First-principles data

Q: What does r²SCAN+rVV10 on rev-vdW-DF2 geometries give for an ordered monolayer of the thiol C12H23F3S (R-SH → RS* + H*, R = 12,12,12-trifluorododecyl, H* on a surface anion) on bare Cu2O(111) (remark: this kind of calculation missed its lab check; a non-stoichiometric surface may be more stable; at one density or more, includes a rearrangement of the surface)?
A: The surface coverage giving the lowest energy per molecule, out of 2.15 and 3.23 is 2.15 molecules/nm².